* gas-phase dissociative ionization e⁻ + SiMe2(NMe2)2 → SiMe(NMe2)2 + CH3⁺ + 2 e⁻: B2GP-PLYP-D3(BJ)//ωB97X-D3(BJ) (remark: not checked against measurements) thermochemical threshold at 0 K 13.61 eV
* slab model of the orthorhombic Pca21 Hf0.5Zr0.5O2 (101) surface (free-standing, 8 cation layers), polar axis c, Hf and Zr in alternate planes, with 1 × (O²⁻ added on the positive face and O²⁻ taken off on the negative face) per 37 Å² cell: one-shot HSE06 on r2SCAN+rVV10 orbitals and geometries (remark: not checked against measurements) bulk energy difference ΔE, parent phase minus monoclinic (P21/c) phase 66.1 meV per cation
* In-Zn-O in the amorphous phase (In:Zn at. ratio 1:3), O atom (bonded to 1 In and 3 Zn; 2.67 Å from the defect) at an O vacancy holding one H (charge +1; as H on metal; the missing O was bonded to 2 In and 2 Zn; nearest metals Zn at 1.8 Å, Zn at 2.3 Å, In at 2.5 Å, In at 2.6 Å and Zn at 2.8 Å): LAK on r2SCAN geometries (remark: such values missed their lab check; a learned potential made the glass; the sign means little, as η is near 1) NQCC C_Q for ¹⁷O -2.04 MHz
* Mo(100) with one top-layer Mo atom replaced by B: rev-vdW-DF2 (remark: run without spin, though it may be magnetic) Δz of B from the topmost clean-surface atoms (positive outward) -0.75 Å, off-center displacement of B 0.78 Å, B–Mo nearest-neighbour distance 2.28 Å, AIM atomic charge q_B -0.82 e, maximum host-atom displacement 0.24 Å
* bare Ru(0001), reaction Hf(NO3)4 → HfN4O12* (with its ring open) at a full inhibitor layer of acetic acid (bound by AcOH → C2H3O2* + ½ H2; 7.6 per nm²), 1.57 nm² cell: rev-vdW-DF2//r2SCAN+rVV10 (remark: not checked against measurements; an inhibitor lifts off the surface, over an unknown barrier; includes a rearrangement of the surface; the adsorbed precursor is ionized, so this holds only at about one per cell; the inhibitors move aside, over an unknown barrier) activation energy from the adsorbed state 0.65 eV
* WI3 adsorbed on W(110): optB88-vdW//rev-vdW-DF2 (remark: the same calculation in rev-vdW-DF2 missed its lab check; a bond is so stretched that an adsorbate may be little more than its pieces; some starts fell apart, so it may be short-lived) energy of adsorption (negative = exothermic) -7.21 eV, ΔEf (vs. W(s), HI(g), H2(g)) -5.61 eV
* baddeleyite-type hafnium(IV) oxide, pair made of a titanium dopant on a hafnium site and a carbon dopant on an oxygen site (Ti_Hf–C_O), charge +4, at a 3-fold site of O, C1 symmetry, local vibrational mode: the 3rd highest of 3: r2SCAN (remark: may lie within the host's longitudinal optical band) modal KE fraction (O neighbour, 1.34 Å from defect C) 0.43, modal KE fraction (O neighbour, 1.29 Å from defect C) 0.39, KE(defect C)/KE(mode) 0.12
* Ga-Zn-O in the amorphous phase (Ga:Zn at. ratio 1:1), O atom (bonded to 1 Ga and 2 Zn; 2.53 Å from the defect) at interstitial H (charge -1; as H on metal; nearest metals Ga at 1.6 Å, Zn at 2.4 Å, Ga at 3.0 Å, Ga at 3.2 Å and Zn at 3.3 Å): HSE06 on r2SCAN geometries (remark: such values missed their lab check; a learned potential made the glass; usually not the lowest form at this charge) NQCC C_Q for ¹⁷O 5.64 MHz
* AlCl2(OH2) + Cl⁺ dissociation channel of isolated AlCl3(OH2)⁺: ωB97M-V//ωB97X-D3(BJ) (remark: not checked against measurements) dissociation energy (T = 0 K) 7.93 eV
* Fe2P-type dipalladium silicide, r2SCAN-optimized geometry: PBEsol mean Fermi velocity vF 7.23 ×10⁵ m/s
* Rh(111)–Ir(111) junction of two fcc metals, ordered bottom → top, strained ≤0.6%, close-packed directions in parallel: r2SCAN (remark: this method missed its lab check; an idealized interface; it has moments that may be an artifact) interfacial work of adhesion, Ir overlayer on Rh 4.81 J/m²
* F at the Rh(111)/bilayer graphene coincidence interface, one solute in every 0.81 nm², 13:16 surface cells coincident, 13.9° twist, graphene lattice strained by -1.6% and -1.6%: r2SCAN+rVV10 (remark: not checked against measurements; an idealized interface, with no sites tried inside the graphene; the host has moments that may be an artifact) free-surface segregation energy from a substitutional site in bulk Rh (negative if bound) (solute on the graphene fracture surface) -1.82 eV